DFT results

- CuTi6NbN8 in Fm-3m: r²SCAN bulk modulus 279 GPa
- Ag₂SiO₃ in Pca2₁: r2SCAN+rVV10 net magnetic moment 0.00 μB/atom
- In3SeS3 in R3m: r2SCAN+rVV10 least plasma energy over polarisations 1.07 eV, ratio of the second-greatest to the greatest of the three principal plasma energies 1, share of sunlight that a flat surface absorbs 62 %, transmittance of daylight through a film 200 nm thick 14 %, plasmonic quality −ε1/ε2 at 555 nm 0.00, reflectance at 555 nm 19 %
- Cu5Zn3FeS9 in P31m: r²SCAN density 4.34 g/cm³, energy above competing phases 37 meV/atom, cohesive energy 3.60 eV/atom, states at Fermi level 0.52 per eV per atom
- RbBaTiNbO₆ in R3m: r²SCAN shear modulus 35 GPa, Young's modulus 95 GPa
- Pu2C3-type Th₂C₃: GGA-PBEsol formation energy -0.30 eV/atom
- Ba4In2O7 in Cmcm: r2SCAN+rVV10 volume 18.7 Å³/atom
- NaAgIn₂Se₄ in P2/c: r2SCAN's bands fitted to HSE06's (with spin-orbit coupling) band gap of the bands used, in HSE06 with spin-orbit coupling 0.83 eV
- Mg₆NbO₈ in Pmma: HSE calculated least direct gap 1.90 eV
- Ba₄CdSb₃O₁₂ in Im3̄m: GGA-PBEsol bulk modulus 133 GPa
- SrCu₁₀O₆ in P2₁/c: r2SCAN+U formation energy -0.85 eV/atom
- HgCd₃Se₄ in I4̄2m: r2SCAN+rVV10 shear modulus 14 GPa, Young's modulus 39 GPa